DFT results

Task: estimate the DFT (LDA) result for Hg2Zn4S5Se (R3m) (+2% biaxial strain in the (0001) plane, other dimensions held).
Answer: energy relative to the unstrained cell 8.315 meV/atom and mean in-plane stress, positive in tension 3.014 GPa